Computed values

formula & system & functional & remark & initial-state O 1s binding-energy shift (relative to its element's mean in the defect-free film) [eV] & initial-state O 1s binding-energy shift (relative to the same atom without the defect) [eV] \\
\hline
InGaZnO$_{4}$ in the amorphous phase & O atom (bonded to 3 In and 1 Zn; 3.18 Å from the defect) at an O vacancy holding two H (charge 0; as two H on metals; the missing O was bonded to 1 Ga and 3 Zn; nearest metals Zn at 1.7 Å, Zn at 1.9 Å, Zn at 2.5 Å, Ga at 3.1 Å and In at 3.4 Å) & r2SCAN meta-GGA & not checked against measurements; a learned potential made the glass; with the core hole its sign may differ & -0.01 & -0.04 \\